crystal  symmetry  system  method  remark  result
trigonal MoW3Se2Te6  #156  -  PBEsol+DMFT  -  maximum PM-phase persistent d-shell moment 0.039 μ_B; largest instantaneous d-electron local moment 1.774 μ_B
orthorhombic IrAgNiCo  #25  +1% strain applied along the [010] axis  PBEsol+DMFT  -  maximum PM-phase persistent d-shell moment 1.249 μ_B; largest instantaneous d-electron local moment 1.784 μ_B; m*/m_band 2.705
tetragonal Ni5PdPtFe  #123  -  PBEsol+DMFT  -  maximum PM-phase persistent d-shell moment 2.700 μ_B; largest instantaneous d-electron local moment 2.885 μ_B
PbNbP2O8  C2/m  on the lattice of BaNbP2O8  PBEsol+DMFT  -  maximum PM-phase persistent d-shell moment 0.937 μ_B; largest instantaneous d-electron local moment 1.494 μ_B
orthorhombic LiAuNb  #67  -  PBEsol+DMFT  -  maximum PM-phase persistent d-shell moment 0.126 μ_B; largest instantaneous d-electron local moment 1.750 μ_B; m*/m_band 1.082
tetragonal nickel germanide  #129  -  PBEsol+DMFT  -  maximum PM-phase persistent d-shell moment 0.037 μ_B; largest instantaneous d-electron local moment 0.978 μ_B; m*/m_band 1.163
cubic NiInSb  #216  -  PBEsol+DMFT  -  maximum PM-phase persistent d-shell moment 0.046 μ_B; largest instantaneous d-electron local moment 0.954 μ_B; m*/m_band 1.166
tetragonal NaPVO4  #82  lattice fixed to that of NaBVO4  PBEsol+DMFT  -  maximum PM-phase persistent d-shell moment 2.898 μ_B; largest instantaneous d-electron local moment 2.960 μ_B
orthorhombic IrCrS  #63  -  PBEsol+DMFT  -  maximum PM-phase persistent d-shell moment 0.273 μ_B; largest instantaneous d-electron local moment 2.002 μ_B; m*/m_band 1.211
tetragonal Zn3Zr2Ti  #123  -  PBEsol+DMFT  -  maximum PM-phase persistent d-shell moment 0.173 μ_B; largest instantaneous d-electron local moment 1.743 μ_B; m*/m_band 1.103
trigonal NbSi4C5  #156  -  PBEsol+DMFT  -  maximum PM-phase persistent d-shell moment 0.204 μ_B; largest instantaneous d-electron local moment 1.638 μ_B; m*/m_band 1.092
tetragonal GeNi3Si2  #99  -  PBEsol+DMFT  -  maximum PM-phase persistent d-shell moment 0.094 μ_B; largest instantaneous d-electron local moment 1.007 μ_B; m*/m_band 1.265
TiPdSi  P-6m2  -  PBEsol+DMFT  -  maximum PM-phase persistent d-shell moment 0.199 μ_B; largest instantaneous d-electron local moment 1.649 μ_B; m*/m_band 1.210
trigonal TiHf2S6  #164  -  PBEsol+DMFT  -  maximum PM-phase persistent d-shell moment 0.000 μ_B; largest instantaneous d-electron local moment 1.420 μ_B
orthorhombic Al3Ir3Ti2HfMg3  #44  -  PBEsol+DMFT  -  maximum PM-phase persistent d-shell moment 0.000 μ_B; largest instantaneous d-electron local moment 1.635 μ_B
orthorhombic NbTaGe  #69  lattice fixed to that of TaNbSi  PBEsol+DMFT  -  maximum PM-phase persistent d-shell moment 0.066 μ_B; largest instantaneous d-electron local moment 1.726 μ_B; m*/m_band 1.057
orthorhombic SnIrCoMn  #47  -  PBEsol+DMFT  -  maximum PM-phase persistent d-shell moment 3.572 μ_B; largest instantaneous d-electron local moment 3.724 μ_B
D022 TaPd3  I4/mmm  -  PBEsol+DMFT  -  maximum PM-phase persistent d-shell moment 0.019 μ_B; largest instantaneous d-electron local moment 0.771 μ_B; m*/m_band 1.014
trigonal GaMoN2  #156  -  PBEsol+DMFT  -  maximum PM-phase persistent d-shell moment 0.241 μ_B; largest instantaneous d-electron local moment 1.789 μ_B; m*/m_band 1.173
tetragonal CoRuSc4  #97  -  PBEsol+DMFT  -  maximum PM-phase persistent d-shell moment 0.087 μ_B; largest instantaneous d-electron local moment 1.431 μ_B; m*/m_band 1.048
cubic chromium monosilicide  #198  -  PBEsol+DMFT  -  maximum PM-phase persistent d-shell moment 0.585 μ_B; largest instantaneous d-electron local moment 2.020 μ_B; m*/m_band 1.573
orthorhombic PdPt4Cr  #47  -  PBEsol+DMFT  -  maximum PM-phase persistent d-shell moment 2.945 μ_B; largest instantaneous d-electron local moment 3.376 μ_B
tetragonal Cr2La2O3Te2  #139  -  PBEsol+DMFT  not the ground state  maximum PM-phase persistent d-shell moment 3.841 μ_B; largest instantaneous d-electron local moment 3.926 μ_B
trigonal MoRbSeO6  #149  +1% strain applied along the [11-20] axis  PBEsol+DMFT  -  maximum PM-phase persistent d-shell moment 0.216 μ_B; largest instantaneous d-electron local moment 1.581 μ_B; m*/m_band 1.223
Hf2Pd  I4/mcm  -  PBEsol+DMFT  -  maximum PM-phase persistent d-shell moment 0.006 μ_B; largest instantaneous d-electron local moment 0.830 μ_B; m*/m_band 1.003
tetragonal Nb3C2  #127  lattice fixed to that of Nb3B2  PBEsol+DMFT  -  maximum PM-phase persistent d-shell moment 0.064 μ_B; largest instantaneous d-electron local moment 1.681 μ_B; m*/m_band 1.069
tetragonal Nb2TaSi2  #127  -  PBEsol+DMFT  -  maximum PM-phase persistent d-shell moment 0.072 μ_B; largest instantaneous d-electron local moment 1.705 μ_B; m*/m_band 1.047
orthorhombic InAgPdPt  #47  -  PBEsol+DMFT  -  maximum PM-phase persistent d-shell moment 0.000 μ_B; largest instantaneous d-electron local moment 0.665 μ_B; m*/m_band 1.007
PdS  P42/mmc  -  PBEsol+DMFT  -  maximum PM-phase persistent d-shell moment 0.026 μ_B; largest instantaneous d-electron local moment 0.828 μ_B; m*/m_band 1.062
trigonal GaMnInF6  #149  ε_biax = +3% in the (0001) plane  PBEsol+DMFT  -  maximum PM-phase persistent d-shell moment 4.928 μ_B; largest instantaneous d-electron local moment 4.935 μ_B
tetragonal Ni2PdCoN  #123  -  PBEsol+DMFT  -  maximum PM-phase persistent d-shell moment 1.276 μ_B; largest instantaneous d-electron local moment 1.736 μ_B; m*/m_band 3.454
rhombohedral SnNiF6  #148  10 GPa  PBEsol+DMFT  -  maximum PM-phase persistent d-shell moment 1.922 μ_B; largest instantaneous d-electron local moment 1.942 μ_B